Calculated properties

Task: estimate the r2SCAN+rVV10 result for 4-atom Cu nucleus on a Pt(111) substrate (most stable horizontal arrangement) (remark: the program warned about an electronic state).
Answer: shortest Cu-Cu internuclear distance in the cluster 2.46 Å, minimum distance to surface Pt atoms 2.48 Å, overall charge state of the cluster from Bader charge analysis 0.98 e, Σm_Hirshfeld over the cluster atoms (spin only) 0.0 Bohr magnetons and E$_{adh}$ (vs. isolated cluster at its as-adsorbed geometry, positive if bound) 9.38 eV

Task: estimate the r2SCAN+rVV10 result for the Cu_6 cluster on W(110) with a 1/2 ML (2×1) O overlayer in threefold hollows (most stable horizontal arrangement).
Answer: shortest Cu-Cu internuclear distance in the cluster 2.29 Å, minimum distance to surface O atoms 1.97 Å, overall charge state of the cluster from Bader charge analysis 0.72 e, Σm_Hirshfeld over the cluster atoms (spin only) 0.0 Bohr magnetons and E$_{adh}$ (vs. isolated cluster at its as-adsorbed geometry, positive if bound) 8.86 eV

Q: What does r2SCAN+rVV10 give for the Cu_5 cluster on α-cristobalite SiO$_2$(101) (4.9 NH$_2$/nm²) (most stable three-dimensional or standing geometry) (remark: may include a change of the surface itself; the surface is metastable, as it has a lower form)?
A: The shortest Cu-Cu internuclear distance in the cluster is 2.32 Å, the minimum distance to surface N atoms is 2.01 Å, the overall charge state of the cluster from Bader charge analysis is -0.14 e, the Σm_Hirshfeld over the cluster atoms (spin only) is 0.9 Bohr magnetons and the E$_{adh}$ (vs. isolated cluster at its as-adsorbed geometry, positive if bound) is 2.86 eV.

Q: What does r2SCAN+rVV10 give for a 6-atom Cu cluster on Ru(0001) (lowest flat-lying form)?
A: The shortest Cu-Cu internuclear distance in the cluster is 2.52 Å, the minimum distance to surface Ru atoms is 2.49 Å, the overall charge state of the cluster from Bader charge analysis is 0.14 e, the Σm_Hirshfeld over the cluster atoms (spin only) is 0.0 Bohr magnetons and the E$_{adh}$ (vs. isolated cluster at its as-adsorbed geometry, positive if bound) is 12.29 eV.

Q: What does r2SCAN+rVV10 give for a 2-atom Cu cluster on Si(100)-(2×1), with one OH and one H on each dimer, and every OH on the same side of the row (lowest heaped or upright form) (remark: an atom lies within the surface)?
A: The shortest Cu-Cu internuclear distance in the cluster is 2.29 Å, the minimum distance to surface H atoms is 1.75 Å, the overall charge state of the cluster from Bader charge analysis is -0.15 e, the Σm_Hirshfeld over the cluster atoms (spin only) is 0.0 Bohr magnetons and the E$_{adh}$ (vs. isolated cluster at its as-adsorbed geometry, positive if bound) is 2.66 eV.

Q: What does r2SCAN+rVV10 give for a 3-atom Cu cluster on bare GaAs(110) (lowest heaped or upright form) (remark: an atom lies within the surface)?
A: The shortest Cu-Cu internuclear distance in the cluster is 2.43 Å, the minimum distance to surface Ga atoms is 2.37 Å, the overall charge state of the cluster from Bader charge analysis is 0.43 e, the Σm_Hirshfeld over the cluster atoms (spin only) is 0.1 Bohr magnetons and the E$_{adh}$ (vs. isolated cluster at its as-adsorbed geometry, positive if bound) is 6.09 eV.

Q: What does r2SCAN+rVV10 give for Cu5 cluster adsorbed on monolayer MoS$_2$ (most stable horizontal arrangement)?
A: The shortest Cu-Cu internuclear distance in the cluster is 2.34 Å, the minimum distance to surface S atoms is 2.20 Å, the overall charge state of the cluster from Bader charge analysis is 0.71 e, the Σm_Hirshfeld over the cluster atoms (spin only) is 0.5 Bohr magnetons and the E$_{adh}$ (vs. isolated cluster at its as-adsorbed geometry, positive if bound) is 3.37 eV.

Task: estimate the r2SCAN+rVV10 result for Cu_4 on monolayer h-BN (most stable three-dimensional or standing geometry).
Answer: shortest Cu-Cu internuclear distance in the cluster 2.26 Å, minimum distance to surface N atoms 2.03 Å, overall charge state of the cluster from Bader charge analysis 0.05 e, Σm_Hirshfeld over the cluster atoms (spin only) 0.0 Bohr magnetons and E$_{adh}$ (vs. isolated cluster at its as-adsorbed geometry, positive if bound) 1.32 eV

Task: estimate the r2SCAN+rVV10 result for a cluster of 3 Cu atoms on the bare TaC(100) surface (most stable horizontal arrangement).
Answer: shortest Cu-Cu internuclear distance in the cluster 2.36 Å, minimum distance to surface C atoms 1.91 Å, overall charge state of the cluster from Bader charge analysis -0.12 e, Σm_Hirshfeld over the cluster atoms (spin only) 0.0 Bohr magnetons and E$_{adh}$ (vs. isolated cluster at its as-adsorbed geometry, positive if bound) 6.16 eV

Q: What does DFT-PBEsol give for a 6-atom Cu cluster on θ-TaN(0001) with a full layer of NH in the sites of the next N (most stable three-dimensional or standing geometry) (remark: an idealized termination)?
A: The shortest Cu-Cu internuclear distance in the cluster is 2.33 Å, the minimum distance to surface N atoms is 2.02 Å, the overall charge state of the cluster from Bader charge analysis is 0.75 e, the Σm_Hirshfeld over the cluster atoms (spin only) is 0.0 Bohr magnetons and the E$_{adh}$ (vs. isolated cluster at its as-adsorbed geometry, positive if bound) is 2.95 eV.

Task: estimate the r2SCAN+rVV10 result for Cu2 cluster adsorbed on monolayer MoSe$_2$ (most stable three-dimensional or standing geometry).
Answer: shortest Cu-Cu internuclear distance in the cluster 2.22 Å, minimum distance to surface Se atoms 2.37 Å, overall charge state of the cluster from Bader charge analysis 0.11 e, Σm_Hirshfeld over the cluster atoms (spin only) 0.0 Bohr magnetons and E$_{adh}$ (vs. isolated cluster at its as-adsorbed geometry, positive if bound) 1.61 eV

Q: What does r2SCAN+rVV10 give for 4-atom Cu nucleus on an Ir(111) substrate (most stable three-dimensional or standing geometry)?
A: The shortest Cu-Cu internuclear distance in the cluster is 2.36 Å, the minimum distance to surface Ir atoms is 2.54 Å, the overall charge state of the cluster from Bader charge analysis is 0.63 e, the Σm_Hirshfeld over the cluster atoms (spin only) is 0.0 Bohr magnetons and the E$_{adh}$ (vs. isolated cluster at its as-adsorbed geometry, positive if bound) is 8.75 eV.

Task: estimate the RPBE result for 6-atom Cu nucleus on a Co(0001) substrate (most stable three-dimensional or standing geometry).
Answer: shortest Cu-Cu internuclear distance in the cluster 2.42 Å, minimum distance to surface Co atoms 2.40 Å, overall charge state of the cluster from Bader charge analysis -0.13 e, Σm_Hirshfeld over the cluster atoms (spin only) 0.4 Bohr magnetons and E$_{adh}$ (vs. isolated cluster at its as-adsorbed geometry, positive if bound) 6.71 eV

Q: What does r2SCAN+rVV10 give for homoepitaxial Cu cluster of 3 atoms on Cu(111) (most stable horizontal arrangement)?
A: The shortest Cu-Cu internuclear distance in the cluster is 2.44 Å, the minimum distance to surface Cu atoms is 2.39 Å, the overall charge state of the cluster from Bader charge analysis is 0.09 e, the Σm_Hirshfeld over the cluster atoms (spin only) is 0.0 Bohr magnetons and the E$_{adh}$ (vs. isolated cluster at its as-adsorbed geometry, positive if bound) is 6.49 eV.